hexagonal La2O3 [P-3m1], C on La's site, charge +3, spin 1, about C1 symmetry, nucleus: La with 7 O at 2.35 to 2.77 Å, 2.77 Å from the atom with the most spin by PBEsol on HSE06 geometries (remark: a lower, rearranged state exists; not fully relaxed) → Voronoi atomic spin population ρ -0.009 electrons
hydroxylated α-Al2O3(0001) slab carrying 15.3 bridging OH groups per square nanometer of surface, Cl atom (in ClHf; bonded to Hf) of the adsorbed product of the step O-H* + (O)2HfCl2* → (O)3HfCl* + HCl (earlier: HfCl4 binds at O-H and loses Cl as HCl, then the grafted group loses Cl as HCl to another O-H), 0.73 nm⁻² coverage by HSE06 ΔSCF on r2SCAN+rVV10 geometries (remark: not checked against measurements; the product may have lower forms) → E_B(Cl 2p3/2) − E_B(Cl 2p3/2, Cl bonded to Hf in HfCl4 gas) -3.09 eV
glassy MgSiO3, reaction Mg-O + H2O → Mg-OH + H-O of one molecule with one Mg-O bond, lowest identified by screening such bonds by PBE0-D3(BJ) on r2SCAN+rVV10 geometries (remark: the same calculation in r2SCAN+rVV10 missed its lab check on reaction energies; a learned potential made the glass; the search is unsure in glasses with a metal; the attacked bond doesn't fully break) → reaction energy relative to the gas-phase molecule and the pristine glass (negative = exothermic) -1.13 eV
silylation channel of the gas-phase GaF3 + Si2H6 reaction leading to Ga(SiH3)F2 + SiH3F by transition-state theory with Eckart tunneling on CCSD(T)//ωB97X-D3(BJ) (remark: not checked against measurements; its basis overbinds saddles with such heavy atoms, so the barrier is probably too low) → log10 of the high-pressure-limit rate constant (cm³ molecule⁻¹ s⁻¹) at 100 °C -20.3, log10 of the high-pressure-limit rate constant (cm³ molecule⁻¹ s⁻¹) at 200 °C -19.0, log10 of the high-pressure-limit rate constant (cm³ molecule⁻¹ s⁻¹) at 300 °C -18.1, log10 of the high-pressure-limit rate constant (cm³ molecule⁻¹ s⁻¹) at 400 °C -17.5
the fourth transition state in the aqueous cleavage of the Si-O bond of Si(OSi(OH)3)2F-OSi(OH)3 (a cluster model of SiO2) by water (helped by H3PO4), 3 further explicit waters, etchant at 1 mol/L, associative path; at this point: Si-O breaks by B3LYP-D4/C-PCM → distance between the central Si and the leaving O 2.243 Å, magnitude of the unstable-mode frequency 103 cm⁻¹
peroxide O-O dimer (self-trapped holes, defect charge +2) in amorphous In-Zn-O (2:1 In:Zn), within a few angstroms of a valence-band-edge oxygen atom, originally with zinc neighbors at 1.89, 1.90, 1.94 and 2.02 Å by DFT-r2SCAN (remark: a learned potential made the glass; not checked against measurements, and a related check on crystals missed; a single hole may be bound too weakly; one site in one model; includes a lasting rearrangement of the glass; a lower form of another sort isn't counted) → charge-state transition level (2+/+) under the CBM 0.58 eV, charge-state transition level (2+/+) referenced to the VBM 0.31 eV
the gas-phase dissociation Os(OH)⁻ → Os⁻ + OH by ωB97M-V//ωB97X-D3(BJ) (remark: not checked against measurements) → ΔE_diss(0 K) 3.88 eV
a-In-Ga-Zn-O (In:Ga:Zn = 4:1:1) containing an H_i defect, 174-atom model no. 5 by r2SCAN + transition-state theory (remark: a learned potential made the glass; the activation energy is too high, to judge by measurements) → diffusion activation energy of the defect (charge state +1, 100–400 °C) 1.32 eV, log10 of the diffusion prefactor in cm²/s (charge +1, 100 to 400 °C) -2.1
anatase-type TiO2 containing 2 interstitial H and 1 Ti-site Mg for every 8 formula units, lowest-energy configuration found, zero stress, space group P1 by r2SCAN+rVV10 (remark: not checked against measurements) → effective number of nearest neighbors around Mg 6, Δr_max(Mg) from the ideal site 0.03 Å, Δr_max(O) from the ideal site 0.57 Å, mean H–X distance (X = bonded atom) 0.987 Å, d_min of H bonds 0.986 Å, effective number of nearest neighbors around H 1
Al4Ca [I4/mmm], 0.2 at.% excess Ca by r2SCAN + transition-state theory with r2SCAN vibrations (remark: this method missed its lab check on diffusion in compounds; a lower path may exist) → E_a of the formula-unit net-transport diffusivity (not tracer) at 300 °C, ∥ c 2.37 eV, common logarithm of the c-axis net-transport diffusivity (not the tracer value) of whole formula units in cm²/s at 100 °C -32.6, common logarithm of the c-axis net-transport diffusivity (not the tracer value) of whole formula units in cm²/s at 300 °C -21.5, common logarithm of the c-axis net-transport diffusivity (not the tracer value) of whole formula units in cm²/s at 400 °C -18.4, frequency factor D_0 for net mass transport of complete formula units along [001], not tracer diffusion 0.2 cm²/s, pressure-derived activation volume V_a of the formula-unit mass-transport diffusivity (non-tracer), along [001] 0.83 atomic volumes
monoclinic hafnium(IV) oxide, Co_i defect, N↑ − N↓ equivalent to 0 μB at q = -1 and 1 μB at q = -2 by DFT-HSE06 (remark: a lower electronic state was found; one charge is never the lowest (negative U); such values missed their lab check) → structural relaxation energy of the q = -1 state from the atomic positions of the q = -2 state 3.23 eV
a-InGaZnO4 model prepared by cooling at 270 K/ps, O atom (bonded to 3 In at 2.12 to 2.18 Å), defect-free, melt-quenched sample 1 by HSE06 on r2SCAN geometries (remark: such values missed their lab check; a learned potential made the glass) → C_Q(¹⁷O) 4.22 MHz
an O vacancy holding two H in amorphous In2O3 by HISS (remark: a learned potential made the glass; not checked against measurements; in r2SCAN it would probably ionise first at some sites) → SD across sites of the lowest single-hop E_a (2 M–H → M–H + OH, charge state 0) 0.20 eV, standard deviation of the minimum single-jump activation energy across sites (H hopping among metals, charge 0) 0.48 eV
amorphous In-Ga-Zn-O (In:Ga:Zn = 2:1:1), Zn atom (bonded to 4 O; 3.05 Å from the defect) (the lower in shift of 2 such) at an O vacancy holding two H (charge 0; as two H on metals; the missing O was bonded to 2 Ga and 1 Zn; nearest metals Ga at 1.9 Å, Zn at 1.9 Å, Ga at 2.2 Å, Ga at 2.8 Å and In at 3.6 Å) by DFT-r2SCAN (remark: not checked against measurements; a learned potential made the glass; includes a lasting rearrangement of the glass; with the core hole its sign may differ) → initial-state Zn 1s binding energy relative to the average for zinc in the defect-free film -0.28 eV, Zn 1s binding energy shift in the initial-state approximation, relative to the same atom without the defect -0.05 eV
glassy Nb2O5, one He atom by r2SCAN+rVV10 (remark: not checked against measurements; a learned potential made the glass) → 5-cell median of the bottleneck energy on the easiest permeation path through the glass, relative to the permeant in vacuum 0.53 eV, zero-point-corrected permeation barrier (maximum along the most favorable pathway through the glass, referenced to the isolated gas-phase species, median of 5 simulation cells) 0.59 eV, overall diffusion barrier along the optimal minimum-energy path (MEP) through the glass, referenced to the lowest-energy site (5-cell median) 0.57 eV, diffusion activation barrier E_D with zero-point vibrational energy (deepest well to the highest point on the easiest path through the amorphous matrix, median for 5 cells) 0.60 eV
wurtzite Al0.67Sc0.33N(0001) thin-film capacitor with its top and bottom Pt(111) electrodes shorted together, 8 cation planes thick, ordered alloy with zigzag chains of the rarer cation, fcc Pt strained to fit the film, single domain, with 1 N added for each outermost cation at its top interface, polarized away from the top interface by spin-polarized r2SCAN+rVV10 on geometries relaxed without spin (remark: the same calculation in HSE06 missed its lab check; an interface reacted) → E_C − E_F at the interface that the polarisation points away from 2.23 eV, Φ_n (P pointing toward the interface) 2.13 eV, hole SBH at the interface on the tail side of the polarization vector 1.04 eV, hole barrier height for polarization directed toward the interface 1.14 eV